| compound | space group | system | method | remark | defect formation enthalpy with the Fermi energy at midgap [eV] |
|---|---|---|---|---|---|
| MgZn3O4 | Cm | Mg vacancy, in the growth that favours it most | r2SCAN with HSE06 band edges | further charges may be stable | 3.74 |
| orthorhombic SrBi2Ta2O9 | Cmc2_1 | Er substituting for Bi (Er(Bi)), optimal growth conditions for forming the defect | r2SCAN with HSE06 band edges | - | 0.72 |